formula; symmetry; system; functional; remark; result
(112̄0) hexagonal Nb₂WCN₂ surface; #187; film 8.8 angstroms in thickness; v2-sregTM; -; calculated band gap Eg 0.00 eV
orthorhombic Nb₈AsP₇; #38; carbon on the phosphorus site (site 3 of 5), 1/14 substitution; HSE06; -; average DOS within approximately ±0.4 eV of the Fermi level 0.198 states/eV per atom
LaYAu₄; -; (101)-cut slab, ca. 10 Å thick, outermost gold exchanged for palladium; r²SCAN; -; average DOS within approximately ±0.2 eV of the Fermi level 0.513 states/eV per atom
(110) half-Heusler ZrRuSb surface; -; film 19.9 angstroms in thickness; HSE06; doubtful: it includes the strain energy of another functional's geometry; surface energy 1.41 J/m2
orthorhombic Nb₂WMoSi₈; #35; neutral hydrogen at an interstitial site, 36 atoms/cell; r²SCAN; -; greatest distance moved by any host atom 0.134 Å
Cd4HgSe2Te3; Cm; As substituting for Te (site 2 of 3), 1 in 9; HSE06; doubtful: it includes the strain energy of another functional's geometry; substitutional energy 1.33 eV
monoclinic IrRhCo₁₀Ni₂; #6; -; PBEsol; -; atomic volume 11.1 A^3/atom
rhombohedral Cs₄HgP₂; #166; -; LDA; -; mh* (harmonic average over directions) 1.143 m_0